Simulation summary

[rev-vdW-DF2//r²SCAN+rVV10] w-CoO(0001) with a bridging OH density of 5.7 × 10¹⁴ cm⁻² (Co native oxide model), reaction Ru(cymene)(chd) → C16H21Ru* + H* (by C-H scission, and then H2O leaves to the gas, taking the surface's OH with it; Ru(cymene)(chd) = (1,3-cyclohexadiene)(p-cymene)ruthenium), 1.40 nm² cell (remark: not checked against measurements; this method nearly closes the oxide's gap): reaction energy before product desorption, relative to the separated reactants = -0.38 eV, net reaction energy with reactants and products at infinite separation = 0.52 eV, E_des of the gaseous product = 0.90 eV
[transition-state theory on rev-vdW-DF2//r²SCAN+rVV10] pristine Cu(111), reaction Hf(NMe2)4 → Hf(NMe2)3* + NMe2* (Hf(NMe2)4 = tetrakis(dimethylamido)hafnium) at a full inhibitor layer of octylphosphonic acid (bound by OctPO3H2 → PC8H18O3* + ½ H2; 5.4 per nm²), 1.48 nm² cell, gas at 10 Pa (remark: not checked against measurements; a surface atom is drawn up, over an unknown barrier; from a constrained structure, not a true saddle; its electronic state is in doubt; the final products' energy is unknown; the inhibitors move aside, over an unknown barrier; with estimated vibrations): log10 of the site-normalized net reaction rate in s⁻¹ at 150 °C, with competing channels neglected = -53.1, log10 of the site-normalized net reaction rate in s⁻¹ at 250 °C, with competing channels neglected = -44.0, log10 of the site-normalized net reaction rate in s⁻¹ at 350 °C, with competing channels neglected = -37.8
[HSE06-D3(BJ)//r²SCAN+rVV10] hydroxylated (0001) surface of wurtzite ZnO with 5.6 bridging OH groups per nm², reaction O-[C3H9Si]* + Hf(NMe2)4 → O-Hf(NMe2)3* + [C3H9Si]NMe2 (Hf(NMe2)4 = tetrakis(dimethylamido)hafnium) at a full inhibitor layer of (dimethylamino)trimethylsilane (bound by SiMe3(NMe2) + H* → SiC3H9* + C2H7N; 2.8 per nm²), less one molecule per cell,, 1.44 nm² cell (remark: not checked against measurements; an unconfirmed saddle; the polar slab has an unscreened field): ETS − E(separated reactants) = -0.30 eV, activation energy Ea referenced to the adsorbed state = 1.55 eV
[r²SCAN+rVV10] amorphous WO3 with 4.1 OH per nm² (a model of tungsten's native oxide), carrying the product of O-H* + Ru(dmpd)2 → O-Ru(dmpd)* + Hdmpd, reaction Ru(dmpd)* + H2 → RuH(dmpd)* + H* (with that H on an atom that held the fragment), 1.46 nm² cell (remark: not checked against measurements; one patch of a glass that a learned potential made; the path was followed in a higher electronic state; the precursor's own reaction is doubtful): reaction energy to the adsorbed products relative to the separated reactants (annealed surface) = 0.42 eV
[r²SCAN+rVV10] methylated amorphous SiO2 (a model of SiOCH), with 2.8 Si-CH3 and 1.4 OH per nm², reaction O-[C3H9Si]* + Si(OH)(OtBu)3 → O-Si(OtBu)3* + [C3H9Si]OH (Si(OH)(OtBu)3 = tris(tert-butoxy)(hydroxy)silane) at a full inhibitor layer of (dimethylamino)trimethylsilane (bound by SiMe3(NMe2) + H* → SiC3H9* + C2H7N; 0.7 per nm²), 1.45 nm² cell (remark: not checked against measurements; a higher saddle may lie on the way; from a constrained structure, not a true saddle; one patch of a glass that a learned potential made; the slab may have a lower form): ETS − E(separated reactants) = 2.42 eV, activation energy Ea referenced to the adsorbed state = 3.35 eV
[transition-state theory on HSE06-D3(BJ)//r²SCAN+rVV10] amorphous MoO3 with 4.1 OH per nm² (a model of molybdenum's native oxide), H2 adsorbed on a full inhibitor layer of ethanol (bound by EtOH + OH* → C2H5O* + H2O; 3.4 per nm²), 1.46 nm² cell, gas at 10 Pa (remark: r2SCAN+rVV10 missed its lab check on layers' densities and losses; one patch of a glass that a learned potential made): log10(θ) at adsorption-desorption equilibrium for the intact molecule, 250 °C, reactions ignored = -8.1
[r²SCAN+rVV10] bare NiAl(110), reaction Ru(tmm)(CO)3 → C7H5O3Ru* + H* (by C-H scission; Ru(tmm)(CO)3 = tricarbonyl(trimethylenemethane)ruthenium), 0.92 nm² cell (remark: not checked against measurements): reaction energy to the adsorbed products relative to the separated reactants (annealed surface) = -1.42 eV
[rev-vdW-DF2//r²SCAN+rVV10] clean TiSi2(001) with the C54 structure, tetrakis(dimethylamido)hafnium adsorbed on a full inhibitor layer of ethanol (bound by EtOH → C2H5O* + H*; 5.1 per nm²), 1.57 nm² cell (remark: not checked against measurements; the slab has a lower form): non-dissociative adsorption energy (negative if bound) = -0.50 eV
[rev-vdW-DF2//r²SCAN+rVV10] non-crystalline HfO2 with 6.7 surface OH groups per square nanometer, reaction HfCl4 → HfCl3* + Cl* at a full inhibitor layer of 1-hexyne (bound by BuCCH + OH* → C6H9* + H2O; 5.0 per nm²), less one molecule per cell,, 1.19 nm² cell (remark: not checked against measurements; one patch of a glass that a learned potential made): reaction energy before product desorption, relative to the separated reactants = -1.06 eV
[transition-state theory on optB88-vdW//r²SCAN+rVV10] pristine W(110), reaction Hf(NMe2)4 → C8H23HfN4* + H* (by C-H scission; Hf(NMe2)4 = tetrakis(dimethylamido)hafnium) at a full inhibitor layer of FC6H4NH2 (bound by FC6H4NH2 → C6H5NF* + ½ H2; 2.7 per nm²), less one molecule per cell,, 1.48 nm² cell, gas at 10 Pa (remark: not checked against measurements; with estimated vibrations): Arrhenius activation energy of the reaction from the adsorbed state at 250 °C = 0.41 eV, log10(k/s⁻¹) from the adsorbed state at 250 °C = 9.1, common logarithm of the rate coefficient for the reverse process (per second) at 250 °C = 4.3, log10 of the reactive sticking probability at 250 °C = -2.3
[optB88-vdW//r²SCAN+rVV10] GaN(0001) slab in which three of every four top gallium atoms carry OH and the fourth carries H2O, Mo(CO)6 adsorbed, 1.05 nm² cell (remark: not checked against measurements; the polar slab has an unscreened field; the slab has a lower form): non-dissociative adsorption energy (negative if bound) = -0.51 eV
[r²SCAN+rVV10] clean TiN(100), reaction WOCl4 → WOCl3* + Cl* at a full inhibitor layer of butanethiol (bound by BuSH → C4H9S* + ½ H2; 5.6 per nm²), less one molecule per cell,, 1.78 nm² cell (remark: not checked against measurements; a product has no bond to the surface, and might desorb; other bonds change too; the inhibitors move aside, over an unknown barrier; the reference layer relaxed to a lower form): reaction energy before product desorption, relative to the separated reactants = -0.73 eV
[r²SCAN+rVV10] hydroxylated monoclinic ZrO2(-111), with 4.5 bridging OH per nm², carrying the product of O-H* + MoOF4 → O-MoOF3* + HF, reaction MoOF3* + H2 → MoHOF2* + HF, 1.33 nm² cell (remark: not checked against measurements; includes a rearrangement of the surface; the saddle may be that of another motion): activation energy Ea referenced to the adsorbed state = 1.35 eV
[rev-vdW-DF2//r²SCAN+rVV10] pristine cubic TaN(100), distorted, reaction HfCp(NMe2)3 → Hf(C5H5)(NMe2)2* + NMe2* (HfCp(NMe2)3 = (cyclopentadienyl)tris(dimethylamido)hafnium), 1.54 nm² cell (remark: r2SCAN+rVV10 missed its lab check on barriers; a structure isn't fully relaxed; includes a rearrangement of the surface; its electronic state is in doubt; the ideal slab's distortion is peculiar to this cell): activation energy Ea referenced to the adsorbed state = 0.56 eV
[rev-vdW-DF2//r²SCAN+rVV10] amorphous TiO2 with 4.1 OH per nm², carrying the product of O-H* + Ru(chd)(CO)3 → O-Ru(CO)3(chd·H)*, reaction Ru(CO)3(chd·H)* + H2 → Ru(CO)2(chd·H)(H2)* + CO, 1.46 nm² cell (remark: not checked against measurements; a lower path may exist; one patch of a glass that a learned potential made; the ligand could probably leave far faster unaided): activation energy Ea referenced to the adsorbed state = 1.42 eV, ETS − E(separated reactants) = 1.32 eV
[transition-state theory on optB88-vdW//r²SCAN+rVV10] hydroxylated rutile SnO2 (110) slab with 4.7 terminal OH/nm² and 4.7 bridging OH/nm², reaction O-H* + MoO2Cl2 → O-MoO2Cl* + HCl at a full inhibitor layer of (dimethylamino)trimethylsilane (bound by SiMe3(NMe2) + H* → SiC3H9* + C2H7N; 2.3 per nm²), less one molecule per cell,, 1.29 nm² cell, gas at 10 Pa (remark: not checked against measurements; sensitive to the slab's thickness; with estimated vibrations): log10 of the site-normalized net reaction rate in s⁻¹ at 250 °C, with competing channels neglected = 1.4, log10 of the site-normalized net reaction rate in s⁻¹ at 400 °C, with competing channels neglected = 1.0, log10 of the site-normalized net reaction rate in s⁻¹ at 550 °C, with competing channels neglected = 0.8
[r²SCAN+rVV10] pristine Mo(110), reaction C2F3O* + H2 → C2HF3O + H* at a full inhibitor layer of CF3COOH (bound by CF3COOH → C2OF3* + O* + ½ H2; 3.9 per nm²), 1.54 nm² cell: dTS(H–C) of the bond formed in the reaction = 1.69 Å, H-H distance at the transition state, for a bond that the reaction breaks = 1.02 Å, shorter of the two scissile oxygen–molybdenum bond distances at the transition state = 2.18 Å, longer of the two scissile O–Mo bond lengths in the TS geometry = 2.79 Å, smallest of the 3 scissile carbon–molybdenum bond distances at the transition state = 2.25 Å, longest of the 3 scissile C–Mo bond lengths in the TS geometry = 2.38 Å
[transition-state theory on optB88-vdW//r²SCAN+rVV10] pristine Rh(111), HfCl4 adsorbed on a full inhibitor layer of butanethiol (bound by BuSH → C4H9S* + ½ H2; 7.0 per nm²), 0.99 nm² cell, gas at 10 Pa (remark: not checked against measurements; its electronic state is in doubt; r2SCAN+rVV10's magnetism here may be an artefact; with estimated vibrations): log10(θ) at adsorption-desorption equilibrium for the intact molecule, 250 °C, reactions ignored = -9.8
[transition-state theory on HSE06-D3(BJ)//r²SCAN+rVV10] non-crystalline Al2O3 with 7.2 surface OH groups per square nanometer, reaction O-H* + MoCl5 → O-MoCl4* + HCl at a full inhibitor layer of acetylacetone (enol) (bound by Hacac + OH* → C5H7O2* + H2O; 3.6 per nm²), less one molecule per cell,, 1.11 nm² cell, gas at 10 Pa (remark: not checked against measurements; a product has no bond to the surface, and might desorb; a surface atom is drawn up, over an unknown barrier; from a constrained structure, not a true saddle; one patch of a glass that a learned potential made; the slab has a lower form; the top may be a constrained point on the way into the layer; with estimated vibrations): common logarithm of the rate coefficient for the reverse process (per second) at 400 °C = 0.5
[r²SCAN+rVV10] bare tetragonal W2N(001), of the β-Mo2N type, reaction Hf(NMe2)4 → C8H23HfN4* + H* (by C-H scission, on the surface's metal atoms; Hf(NMe2)4 = tetrakis(dimethylamido)hafnium), 1.46 nm² cell (remark: this method missed its lab check on barriers; the slab has a lower form): activation energy Ea referenced to the adsorbed state = 0.51 eV, ETS − E(separated reactants) = -4.36 eV
[ωB97M-V//r²SCAN+rVV10] amorphous Si3N4 with 4.3 NH2 and 4.3 NH per nm², (cyclopentadienyl)tris(dimethylamido)hafnium adsorbed on a full inhibitor layer of octylphosphonic acid (bound by OctPO3H2 + NH2* → PC8H18O3* + NH3; 4.3 per nm²), 1.16 nm² cell (remark: not checked against measurements; one patch of a glass that a learned potential made; the slab has a lower form): non-dissociative adsorption energy (negative if bound) = -0.71 eV
[transition-state theory on rev-vdW-DF2//r²SCAN+rVV10] amorphous InGaZnO4 with 6.9 OH per nm², reaction O-H* + MoOCl4 → O-MoOCl3* + HCl, 1.16 nm² cell, gas at 10 Pa (remark: this method missed its lab check on sticking probabilities; a higher saddle may lie on the way; an unconfirmed saddle; from a constrained structure, not a true saddle; includes a rearrangement of the surface; one patch of a glass that a learned potential made; other bonds change too; the adsorbed molecule has a nearly broken bond; the slab has a lower form; with estimated vibrations): log10 of the site-normalized net reaction rate in s⁻¹ at 150 °C, with competing channels neglected = -4.7, log10 of the site-normalized net reaction rate in s⁻¹ at 250 °C, with competing channels neglected = -1.2, log10 of the site-normalized net reaction rate in s⁻¹ at 350 °C, with competing channels neglected = 1.2, log10 of the site-normalized net reaction rate in s⁻¹ at 450 °C, with competing channels neglected = 2.9
[r²SCAN+rVV10] pristine Ru(0001), reaction [C2H5S2]* + Ru(tmm)(CO)3 → [C2H5S2]Ru(tmm)(CO)2* + CO (Ru(tmm)(CO)3 = tricarbonyl(trimethylenemethane)ruthenium) at a full inhibitor layer of 1,2-ethanedithiol (bound by ethanedithiol → C2H5S2* + ½ H2; 3.2 per nm²), 1.57 nm² cell (remark: not checked against measurements; the top may be a constrained point on the way into the layer): ETS − E(separated reactants) = 0.82 eV
[transition-state theory on optB88-vdW//r²SCAN+rVV10] clean RuO2(110), HfCl4 adsorbed on a full inhibitor layer of aniline (bound by aniline → C6H6N* + H*; 1.7 per nm²), less one molecule per cell,, 1.18 nm² cell (remark: not checked against measurements; its electronic state is in doubt; r2SCAN+rVV10's magnetism here may be an artefact; with estimated vibrations): Arrhenius Ea for molecular desorption at 250 °C = 3.34 eV, lg(k_des/s⁻¹), molecular desorption, T = 150 °C = -21.5, lg(k_des/s⁻¹), molecular desorption, T = 250 °C = -13.9, lg(k_des/s⁻¹), molecular desorption, T = 350 °C = -8.7